## BaLaAgS3 in Cmcm, holes
r2SCAN + SOC results
thermopower at 900 K for a doping level of 1e+18 cm⁻³: 761 uV/K
thermopower at 900 K for a doping level of 1e+19 cm⁻³: 563 uV/K
thermopower at 900 K for a doping level of 1e+20 cm⁻³: 367 uV/K
thermopower at 900 K for a doping level of 1e+21 cm⁻³: 183 uV/K

## nickel gallium vanadium selenide NiGaV$_{3}$Se$_{8}$ in R3m, no. 160
r2SCAN results
formation energy relative to the convex hull: 5 meV atom⁻¹
cohesive energy of the solid: 4.00 eV atom⁻¹
density: 5.61 g/cm3